First-principles data

CeNiGe (P6₃/mmc, No. 194) by TASK → onset of strong absorption (10 per μm) 0.498 eV, reflectance at 589 nm 53.80 %, refractive index at 589 nm 3.054, extinction coefficient at 589 nm 3.164, refractive index at 193 nm 1.968, extinction coefficient at 193 nm 1.988
AlB₂As₃ (P6₃mc, No. 186) by HSE06 hybrid DFT → onset of strong absorption (10 per μm) 3.328 eV, reflectance at 589 nm 28.49 %, refractive index at 589 nm 3.289, extinction coefficient at 589 nm 0.028, refractive index at 193 nm 2.464, extinction coefficient at 193 nm 3.539
TlAgMnSnI₆ (R3, No. 146) by DFT (PBEsol) → onset of strong absorption (10 per μm) 1.915 eV, reflectance at 589 nm 34.05 %, refractive index at 589 nm 3.553, extinction coefficient at 589 nm 0.906, refractive index at 193 nm 1.607, extinction coefficient at 193 nm 1.523
Be₂Zn₂STe₃ (Pmm2, No. 25), at 1 GPa by mBJ → onset of strong absorption (10 per μm) 3.628 eV, reflectance at 589 nm 21.24 %, refractive index at 589 nm 2.710, extinction coefficient at 589 nm 0.000, refractive index at 193 nm 2.196, extinction coefficient at 193 nm 2.356
TiZr₂S₅Se (Cm, No. 8), -2.25% isotropic strain within the (001) plane by r2SCAN+rVV10 → onset of strong absorption (10 per μm) 1.441 eV, reflectance at 589 nm 39.85 %, refractive index at 589 nm 3.622, extinction coefficient at 589 nm 1.651, refractive index at 193 nm 1.969, extinction coefficient at 193 nm 1.912
Zn₃HgSSe₃ (Pm, No. 6) by r2SCAN meta-GGA → onset of strong absorption (10 per μm) 2.632 eV, reflectance at 589 nm 23.25 %, refractive index at 589 nm 2.841, extinction coefficient at 589 nm 0.234, refractive index at 193 nm 2.339, extinction coefficient at 193 nm 1.759
CaSnO3 (R-3), +0.75% shear strain between [1-100] and [11-20] by r2SCAN meta-GGA → onset of strong absorption (10 per μm) 4.714 eV, reflectance at 589 nm 9.976 %, refractive index at 589 nm 1.923, extinction coefficient at 589 nm 0.000, refractive index at 193 nm 2.080, extinction coefficient at 193 nm 0.436
Bi2LaAlO6 (R3) by HSE06 hybrid DFT → onset of strong absorption (10 per μm) 4.334 eV, reflectance at 589 nm 14.54 %, refractive index at 589 nm 2.232, extinction coefficient at 589 nm 0.000, refractive index at 193 nm 2.503, extinction coefficient at 193 nm 1.364